Computed values

We ran r2SCAN+rVV10 on Cs3SiS3 (C2/m) and found that its energy above the convex hull is 0.0 meV/atom, its atomization energy per atom is 3.71 eV atom⁻¹ and its crystal density is 3.68 g/cc.